Simulation summary

Formula & System & Functional & Remark & Result \\
\hline
amorphous In-Zn oxide (In:Zn = 1:1) & Zn atom (bonded to 4 O; 3.49 Å from the defect) at interstitial H (charge +1; as a hydroxyl; nearest metals In at 2.4 Å, Zn at 2.4 Å, In at 2.7 Å, Zn at 2.7 Å and In at 2.7 Å) & LAK on r2SCAN geometries & such values missed their lab check; a learned potential made the glass; the sign means little, as η is near 1 & ⁶⁷Zn NMR quadrupolar coupling parameter C_Q -13.0 MHz \\
amorphous In-Zn oxide (In:Zn = 1:2) & Zn atom (bonded to 4 O; 2.51 Å from the defect) at interstitial H (charge -1; as a hydroxyl; nearest metals Zn at 2.3 Å, In at 2.4 Å, Zn at 2.5 Å, Zn at 2.6 Å and In at 3.1 Å) & r2SCAN & such values missed their lab check; a learned potential made the glass; it may ionize in a larger cell; metals trap two of the electrons, and in HSE06 such forms are almost never as stable as charge +1; includes a lasting rearrangement of the glass & ⁶⁷Zn NMR quadrupolar coupling parameter C_Q 14.2 MHz; asymmetry parameter η of the electric field gradient tensor 0.82 \\
amorphous Ga-Zn-O with Ga:Zn = 1:2 & Zn atom (bonded to 3 O and 2 H; to 4 O without the defect; 1.70 Å from the defect) at an O vacancy holding two H (charge 0; as two H on metals; the missing O was bonded to 2 Ga and 1 Zn; nearest metals Zn at 1.7 Å, Ga at 2.3 Å, Ga at 2.3 Å, Zn at 3.4 Å and Ga at 3.4 Å) & LAK on r2SCAN geometries & such values missed their lab check; a learned potential made the glass & ⁶⁷Zn NMR quadrupolar coupling parameter C_Q 12.3 MHz \\
amorphous Ga-Zn-O with Ga:Zn = 2:1 & Zn atom (bonded to 3 O; 3.86 Å from the defect) at interstitial H (charge -1; as a hydroxyl; nearest metals Ga at 2.5 Å, Ga at 2.7 Å, Ga at 3.1 Å, Ga at 3.3 Å and Ga at 3.3 Å) & HSE06 on r2SCAN geometries & such values missed their lab check; a learned potential made the glass; metals trap two of the electrons; includes a lasting rearrangement of the glass & ⁶⁷Zn NMR quadrupolar coupling parameter C_Q 46.7 MHz \\
amorphous In-Zn-O with In:Zn = 1:5 & Zn atom (bonded to 4 O at 1.94 to 2.03 Å), undefected host, quenched structure no. 3 & r2SCAN with semicore states & such values missed their lab check; a learned potential made the glass & ⁶⁷Zn NMR quadrupolar coupling parameter C_Q 11.0 MHz \\
amorphous Ga-Zn-O with Ga:Zn = 1:1 & Zn atom (bonded to 4 O at 1.88 to 2.12 Å), undefected host, quenched structure no. 6 & LAK on r2SCAN geometries & such values missed their lab check; a learned potential made the glass & ⁶⁷Zn NMR quadrupolar coupling parameter C_Q 26.6 MHz \\
a-InGaZnO$_{4}$ & Zn atom (bonded to 4 O; 2.34 Å from the defect) at an O vacancy with one H 2.3 Å away (charge -1; as H on metal; the missing O was bonded to 1 In and 2 Ga; the metals nearest to the vacant site are Ga at 1.5 Å, Zn at 1.6 Å, Zn at 2.3 Å, Ga at 2.5 Å and Ga at 3.0 Å) & r2SCAN & such values missed their lab check; a learned potential made the glass; metals trap two of the electrons, and in HSE06 such forms are almost never as stable as charge +1; the sign means little, as η is near 1 & ⁶⁷Zn NMR quadrupolar coupling parameter C_Q 30.1 MHz; asymmetry parameter η of the electric field gradient tensor 0.92 \\
amorphous InGaZnO_x (In/Ga/Zn molar ratio 1/2/1) & Zn atom (bonded to 4 O; 3.50 Å from the defect) at interstitial H (charge -1; as H on metal; nearest metals Ga at 1.7 Å, In at 2.1 Å, Zn at 3.5 Å, Ga at 3.6 Å and Ga at 3.8 Å) & HSE06 on r2SCAN geometries & such values missed their lab check; a learned potential made the glass; usually not the lowest form at this charge; includes a lasting rearrangement of the glass & ⁶⁷Zn NMR quadrupolar coupling parameter C_Q 23.8 MHz \\
amorphous InGaZnO_x (In/Ga/Zn molar ratio 2/1/3) & Zn atom (bonded to 4 O; 3.26 Å from the defect) at an O vacancy (charge 0; the missing O was bonded to 2 In, 1 Ga and 1 Zn; nearest metals In at 2.3 Å, In at 2.4 Å, Zn at 2.5 Å, Ga at 3.0 Å and Zn at 3.2 Å) & r2SCAN & such values missed their lab check; a learned potential made the glass; the sign means little, as η is near 1 & ⁶⁷Zn NMR quadrupolar coupling parameter C_Q -28.0 MHz; asymmetry parameter η of the electric field gradient tensor 0.92 \\
amorphous InGaZnO_x (In/Ga/Zn molar ratio 1/3/6) & Zn atom (bonded to 4 O; to 5 O without the defect; 2.27 Å from the defect) at an O vacancy (charge +2; the missing O was bonded to 1 In, 1 Ga and 2 Zn; nearest metals Ga at 2.2 Å, Zn at 2.2 Å, Zn at 2.3 Å, In at 2.5 Å and Zn at 2.9 Å) & r2SCAN & such values missed their lab check; a learned potential made the glass & ⁶⁷Zn NMR quadrupolar coupling parameter C_Q 33.9 MHz; asymmetry parameter η of the electric field gradient tensor 0.21 \\
amorphous Ga-Zn oxide (Ga:Zn = 1:5) & Zn atom (bonded to 4 O; 2.67 Å from the defect) at interstitial H (charge +1; as a hydroxyl; nearest metals Zn at 2.5 Å, Ga at 2.5 Å, Zn at 2.5 Å, Zn at 2.6 Å and Zn at 2.7 Å) & HSE06 on r2SCAN geometries & such values missed their lab check; a learned potential made the glass & ⁶⁷Zn NMR quadrupolar coupling parameter C_Q 32.6 MHz \\
amorphous In-Zn-O with In:Zn = 1:3 & Zn atom (bonded to 4 O at 1.92 to 2.06 Å), undefected host, quenched structure no. 5 & LAK on r2SCAN geometries & such values missed their lab check; a learned potential made the glass & ⁶⁷Zn NMR quadrupolar coupling parameter C_Q 15.2 MHz \\
amorphous In-Ga-Zn oxide (In:Ga:Zn = 5:1:6) & Zn atom (bonded to 4 O; 3.89 Å from the defect) at an O vacancy holding one H (charge -1; as H on metal; the missing O was bonded to 2 In and 1 Ga; nearest metals Ga at 1.6 Å, In at 1.7 Å, In at 2.4 Å, Zn at 3.3 Å and Zn at 3.7 Å) & HSE06 on r2SCAN geometries & such values missed their lab check; a learned potential made the glass; it may ionize in a larger cell; metals trap two of the electrons, and in HSE06 such forms are almost never as stable as charge +1 & ⁶⁷Zn NMR quadrupolar coupling parameter C_Q -24.8 MHz \\
amorphous In-Ga-Zn oxide (In:Ga:Zn = 3:2:1) & Zn atom (bonded to 4 O; 3.75 Å from the defect) at an O vacancy (charge 0; the missing O was bonded to 1 In, 1 Ga and 1 Zn; nearest metals Zn at 1.6 Å, Ga at 1.6 Å, In at 2.2 Å, Ga at 3.2 Å and Ga at 3.7 Å) & LAK on r2SCAN geometries & such values missed their lab check; a learned potential made the glass & ⁶⁷Zn NMR quadrupolar coupling parameter C_Q -18.2 MHz \\